Q: What does r2SCAN give for Sc on Ga's site next to interstitial N in wurtzite GaN (P63mc) (charge +2, Cs symmetry, local vibrational mode: the 2nd highest of 3, in a phonon gap) (remark: its lab check passed, but had no case like this)?
A: The ν$_{harm}$(¹⁵N) − ν$_{harm}$(¹⁴N) for isotopic substitution of the defect N is -7.1 1/cm and the harmonic isotopic shift on substituting ¹⁵N for ¹⁴N at a site 1.18 Å from the defect's N is -6.0 1/cm.

Task: estimate the r2SCAN result for a complex of vanadium at the Si position and a C interstitial in 4H-silicon carbide (4H polytype, charge +1, C3v symmetry, local vibrational mode: the only one, mainly a stretch of C-C) (remark: the ground state's spin is unsure).
Answer: ¹²C→¹³C isotope shift of the harmonic frequency for the defect's C atom -37.2 1/cm and harmonic isotope shift ν(¹³C) − ν(¹²C) for one C neighbor 1.32 Å from the defect's C -23.9 1/cm

Task: estimate the r2SCAN result for the B-H pair ($\mathrm{B_{In}}$–$\mathrm{H_{i}}$) in zinc blende indium(III) phosphide (No. 216) (charge -1, C3v symmetry, local vibrational mode: the 7th highest of 7 found about its light atoms, 2-fold degenerate, in a phonon gap) (remark: its lab check passed, but had no case like this; the defect has a further local mode, which wasn't calculated).
Answer: change in harmonic wavenumber when the defect's boron-11 atom is replaced by boron-10 1.2 1/cm

Q: What does r2SCAN give for the Ge-O pair (GeC–OC) in cubic diamond (carbon) (charge -2, Cs symmetry, local vibrational mode: the only one found about its light atoms, mainly a stretch of C-O)?
A: The ν$_{harm}$(¹⁸O) − ν$_{harm}$(¹⁶O) for isotopic substitution of the defect O is -46.6 1/cm and the ¹²C→¹³C isotope shift of the harmonic frequency for one C atom 1.26 Å from the defect's O is -30.3 1/cm.

Q: What does r2SCAN give for N on O's site in cubic Sc2O3 (Ia-3) (charge +4, C1 symmetry, local vibrational mode: the 2nd highest of 2, an asymmetric O-N-O stretch) (remark: its lab check passed, but had no case like this)?
A: The ν$_{harm}$(¹⁵N) − ν$_{harm}$(¹⁴N) for isotopic substitution of the defect N is -18.8 1/cm.

Q: What does r2SCAN give for H at an interstitial site ($\mathrm{H_{i}}$) in c-boron arsenide (charge -1, C3v symmetry, local vibrational mode: the highest of 4, mainly a stretch of B-H)?
A: The Δω$_{harm}$ (H→D at the defect) is -656.2 1/cm, the ratio of harmonic wavenumbers before and after replacing the H atom in the defect with deuterium is 1.373 and the harmonic isotope shift for ¹¹B → ¹⁰B at a B atom 1.20 Å from the defect's H is 7.1 1/cm.

Q: What does r2SCAN give for Ga on As's site next to interstitial Li in zinc-blende GaAs (F-43m) (charge 0, Cs but nearly C3v symmetry, local vibrational mode: the 3rd highest of 4) (remark: a nearby empty level may soften the modes too much)?
A: The harmonic frequency shift on replacing the defect's ⁷Li with ⁶Li is 24.9 1/cm.

Q: What does r2SCAN give for C on O's site next to N on O's site in β-Ga2O3 (C2/m) (charge +1, at a 3-fold site of O, C1 symmetry, local vibrational mode: the 2nd highest of 2) (remark: its lab check passed, but had no case like this; may lie within the host's longitudinal optical band)?
A: The ν$_{harm}$(¹⁵N) − ν$_{harm}$(¹⁴N) for isotopic substitution of the defect N is -5.6 1/cm.

Q: What does r2SCAN give for the Ge-Si pair (GeZr–SiZr) in monoclinic zirconium oxide (charge -2, C1 symmetry, local vibrational mode: the highest of 3) (remark: its lab check passed, but had no case like this; the structure may be metastable in r2SCAN)?
A: The change in harmonic wavenumber when the defect's silicon-28 atom is replaced by silicon-30 is -11.8 1/cm.

Task: estimate the r2SCAN result for the Na-H pair ($\mathrm{Na_{Sr}}$–$\mathrm{H_{i}}$) in tetragonal strontium titanium oxide (No. 140) (charge 0, C1 but nearly Cs symmetry, local vibrational mode: the only one, mainly a stretch of O-H) (remark: the perfect host has unstable modes in r2SCAN).
Answer: Δω$_{harm}$ (H→D at the defect) -1021.5 1/cm, ratio of harmonic wavenumbers before and after replacing the H atom in the defect with deuterium 1.375 and Δω$_{harm}$ (¹⁶O → ¹⁸O at an O site 0.96 Å from the defect H) -11.8 1/cm

Task: estimate the r2SCAN result for the Hf-N pair (HfY–NO) in cubic yttrium(III) oxide (No. 206) (charge -1, C1 symmetry, local vibrational mode: the only one, mainly a stretch of Hf-N) (remark: its lab check passed, but had no case like this).
Answer: ν$_{harm}$(¹⁵N) − ν$_{harm}$(¹⁴N) for isotopic substitution of the defect N -18.3 1/cm

Q: What does r2SCAN give for Mg on Hf's site next to N on O's site in HfZrO4 (Pc) (polar orthorhombic phase, Hf and Zr in alternate (001) planes, charge +3, at a 3-fold site of O, C1 symmetry, local vibrational mode: the highest of 3) (remark: its lab check passed, but had no case like this)?
A: The ν$_{harm}$(¹⁵N) − ν$_{harm}$(¹⁴N) for isotopic substitution of the defect N is -23.9 1/cm.

Task: estimate the r2SCAN result for the C-Mg pair (CB–MgB) in h-boron nitride (at the measured lattice, charge 0, C1 symmetry, local vibrational mode: the only one, mainly a stretch of N-C) (remark: may lie within the host's longitudinal optical band).
Answer: ¹²C→¹³C isotope shift of the harmonic frequency for the defect's C atom -24.2 1/cm and isotopic shift in harmonic frequency on replacing ¹⁴N with ¹⁵N at a site 1.30 Å from the defect's C -13.5 1/cm

Task: estimate the r2SCAN result for Si on Al's site next to Zr on Al's site in wurtzite AlN (P63mc) (charge 0, C1 symmetry, local vibrational mode: the only one, mainly a stretch of N-Si) (remark: may lie within the host's longitudinal optical band).
Answer: change in harmonic wavenumber when the defect's silicon-28 atom is replaced by silicon-30 -5.5 1/cm and isotopic shift in harmonic frequency on replacing ¹⁴N with ¹⁵N at a site 1.70 Å from the defect's Si -20.1 1/cm